Simulation summary

In the lab, unstrained TeZn (F-43m) shows a band gap of 2.28 eV (298 K). We ran GW (G₀W₀@r²SCAN) on TeZn (space group #181) (-2.4% (11-20) biaxial strain) and found that its computed lowest direct band-gap energy E_dir is 1.364 eV.